crystal	system	functional	remark	result
isolated neutral V–Co atom pair	lowest electronic state found, unrestricted calculation	scalar-relativistic r²SCAN	-	expectation value of S² (0.2 Å apart) 2.00; expectation value of S² (0.25 Å apart) 0.58; expectation value of S² (0.3 Å apart) 0.51; expectation value of S² (0.35 Å apart) 0.17; expectation value of S² (0.4 Å apart) 0.00; expectation value of S² (0.45 Å apart) 2.02
an isolated pair of neutral S and Cd atoms	lowest electronic state found, spin-unrestricted	scalar-relativistic r²SCAN	-	expectation value of S² (1.2 Å apart) 0.00; expectation value of S² (1.3 Å apart) 0.00; expectation value of S² (1.4 Å apart) 0.00; expectation value of S² (1.5 Å apart) 0.00; expectation value of S² (1.6 Å apart) 0.00; expectation value of S² (1.8 Å apart) 0.00
isolated neutral Rb–Hf atom pair	lowest electronic state found, unrestricted calculation	scalar-relativistic r²SCAN	-	expectation value of S² (0.8 Å apart) 0.76; expectation value of S² (0.9 Å apart) 0.76; expectation value of S² (1 Å apart) 0.75; expectation value of S² (1.1 Å apart) 0.75; expectation value of S² (1.2 Å apart) 0.75; expectation value of S² (1.3 Å apart) 3.76
an isolated pair of neutral He and F atoms	lowest electronic state found, spin-unrestricted	scalar-relativistic r²SCAN	-	expectation value of S² (0.6 Å apart) 0.75; expectation value of S² (0.7 Å apart) 0.75; expectation value of S² (0.8 Å apart) 0.75; expectation value of S² (0.9 Å apart) 0.75; expectation value of S² (1 Å apart) 0.75; expectation value of S² (1.1 Å apart) 0.75
isolated neutral Se–Kr atom pair	lowest electronic state found, unrestricted calculation	scalar-relativistic r²SCAN	-	expectation value of S² (3.5 Å apart) 2.01
isolated neutral Al–Se atom pair	lowest electronic state found, unrestricted calculation	scalar-relativistic r²SCAN	the basis may hold a barely bound electron too tightly	expectation value of S² (0.6 Å apart) 0.76
isolated neutral Li–O atom pair	lowest electronic state found, unrestricted calculation	scalar-relativistic r²SCAN	-	expectation value of S² (0.05 Å apart) 0.75; expectation value of S² (0.07 Å apart) 0.75; expectation value of S² (0.1 Å apart) 0.75; expectation value of S² (0.125 Å apart) 0.75; expectation value of S² (0.15 Å apart) 0.75; expectation value of S² (0.2 Å apart) 0.75
isolated neutral Rb–Ta atom pair	lowest electronic state found, unrestricted calculation	scalar-relativistic r²SCAN	-	expectation value of S² (1.4 Å apart) 6.02; expectation value of S² (1.5 Å apart) 6.02; expectation value of S² (1.6 Å apart) 6.03; expectation value of S² (1.8 Å apart) 6.04; expectation value of S² (2 Å apart) 6.06; expectation value of S² (2.2 Å apart) 6.15
isolated neutral F–Sr atom pair	lowest electronic state found, unrestricted calculation	scalar-relativistic r²SCAN	-	expectation value of S² (1.6 Å apart) 0.75; expectation value of S² (1.8 Å apart) 0.75
an isolated pair of neutral Sr and Ru atoms	lowest electronic state found, spin-unrestricted	scalar-relativistic r²SCAN	the basis may hold a barely bound electron too tightly	expectation value of S² (0.4 Å apart) 1.00
isolated neutral Ar–Rb atom pair	lowest electronic state found, unrestricted calculation	scalar-relativistic r²SCAN	-	expectation value of S² (0.5 Å apart) 0.75; expectation value of S² (0.6 Å apart) 0.75; expectation value of S² (0.7 Å apart) 0.75; expectation value of S² (0.8 Å apart) 0.75; expectation value of S² (0.9 Å apart) 0.75; expectation value of S² (1 Å apart) 3.75
an isolated pair of neutral Sn and Cs atoms	lowest electronic state found, spin-unrestricted	scalar-relativistic r²SCAN	-	expectation value of S² (0.8 Å apart) 3.76; expectation value of S² (0.9 Å apart) 3.76; expectation value of S² (1 Å apart) 0.76; expectation value of S² (1.1 Å apart) 0.76; expectation value of S² (1.2 Å apart) 0.76; expectation value of S² (1.3 Å apart) 0.76
an isolated pair of neutral Cl and Ga atoms	lowest electronic state found, spin-unrestricted	scalar-relativistic r²SCAN	-	expectation value of S² (0.5 Å apart) 2.01; expectation value of S² (0.6 Å apart) 2.00; expectation value of S² (0.7 Å apart) 0.00; expectation value of S² (0.8 Å apart) 0.00; expectation value of S² (0.9 Å apart) 0.00; expectation value of S² (1 Å apart) 0.00
an isolated pair of neutral K and Kr atoms	lowest electronic state found, spin-unrestricted	scalar-relativistic r²SCAN	-	expectation value of S² (0.25 Å apart) 0.75; expectation value of S² (0.3 Å apart) 0.75; expectation value of S² (0.35 Å apart) 0.75; expectation value of S² (0.4 Å apart) 0.75; expectation value of S² (0.45 Å apart) 0.75; expectation value of S² (0.5 Å apart) 0.75
an isolated pair of neutral Ca and Kr atoms	lowest electronic state found, spin-unrestricted	scalar-relativistic r²SCAN	-	expectation value of S² (2 Å apart) 0.00; expectation value of S² (2.2 Å apart) 0.00; expectation value of S² (2.4 Å apart) 0.00; expectation value of S² (2.6 Å apart) 0.00; expectation value of S² (2.8 Å apart) 0.00; expectation value of S² (3 Å apart) 0.00
isolated neutral V–Ru atom pair	lowest electronic state found, unrestricted calculation	scalar-relativistic r²SCAN	-	expectation value of S² (1.2 Å apart) 0.83; expectation value of S² (1.3 Å apart) 0.77; expectation value of S² (1.4 Å apart) 0.95; expectation value of S² (1.5 Å apart) 0.91; expectation value of S² (1.6 Å apart) 0.87; expectation value of S² (1.8 Å apart) 1.08
an isolated pair of neutral Cs and Ta atoms	lowest electronic state found, spin-unrestricted	scalar-relativistic r²SCAN	-	expectation value of S² (0.4 Å apart) 0.00; expectation value of S² (0.45 Å apart) 0.00; expectation value of S² (0.5 Å apart) 2.00; expectation value of S² (0.6 Å apart) 1.00; expectation value of S² (0.7 Å apart) 2.02; expectation value of S² (0.8 Å apart) 2.01
isolated neutral Ga–Ba atom pair	lowest electronic state found, unrestricted calculation	scalar-relativistic r²SCAN	-	expectation value of S² (2.2 Å apart) 0.76; expectation value of S² (2.4 Å apart) 3.76; expectation value of S² (2.6 Å apart) 3.76
an isolated pair of neutral C and Sr atoms	lowest electronic state found, spin-unrestricted	scalar-relativistic r²SCAN	-	expectation value of S² (0.125 Å apart) 2.00; expectation value of S² (0.15 Å apart) 2.00; expectation value of S² (0.2 Å apart) 2.00; expectation value of S² (0.25 Å apart) 2.00; expectation value of S² (0.3 Å apart) 2.00; expectation value of S² (0.35 Å apart) 2.00
isolated neutral C–Y atom pair	lowest electronic state found, unrestricted calculation	scalar-relativistic r²SCAN	-	expectation value of S² (0.4 Å apart) 0.90; expectation value of S² (0.45 Å apart) 0.75; expectation value of S² (0.5 Å apart) 0.75; expectation value of S² (0.6 Å apart) 0.75; expectation value of S² (0.7 Å apart) 0.75; expectation value of S² (0.8 Å apart) 0.75
isolated neutral Cl–Zn atom pair	lowest electronic state found, unrestricted calculation	scalar-relativistic r²SCAN	-	expectation value of S² (1.8 Å apart) 0.75; expectation value of S² (2 Å apart) 0.75
isolated neutral As–Ir atom pair	lowest electronic state found, unrestricted calculation	scalar-relativistic r²SCAN	-	expectation value of S² (0.8 Å apart) 2.01; expectation value of S² (0.9 Å apart) 2.01; expectation value of S² (1 Å apart) 2.02; expectation value of S² (1.1 Å apart) 2.01; expectation value of S² (1.2 Å apart) 0.00; expectation value of S² (1.3 Å apart) 0.00
isolated neutral Rb–Rh atom pair	lowest electronic state found, unrestricted calculation	scalar-relativistic r²SCAN	-	expectation value of S² (1.3 Å apart) 0.00; expectation value of S² (1.4 Å apart) 0.00; expectation value of S² (1.5 Å apart) 0.00; expectation value of S² (1.6 Å apart) 0.00; expectation value of S² (1.8 Å apart) 0.00; expectation value of S² (2 Å apart) 0.00
an isolated pair of neutral C and Xe atoms	lowest electronic state found, spin-unrestricted	scalar-relativistic r²SCAN	-	expectation value of S² (0.15 Å apart) 0.00; expectation value of S² (0.2 Å apart) 0.00; expectation value of S² (0.25 Å apart) 0.00; expectation value of S² (0.3 Å apart) 0.00; expectation value of S² (0.35 Å apart) 0.00; expectation value of S² (0.4 Å apart) 2.01